AuBiTe in P2$_{1}$3 by DFT-r2SCAN => theoretical density 10.48 g/cm3, energy relative to the most stable decomposition products 70 meV per atom, atomization energy per atom 2.74 eV atom⁻¹, DOS(E$_{F}$) 0.49 per eV per atom
SeTa$_{2}$ in P4/nmm by r2SCAN+D4 => interlayer sliding barrier 5.92 meV Å⁻², interlayer slip barrier (harder-to-shear interface if there are two) 5.92 meV Å⁻²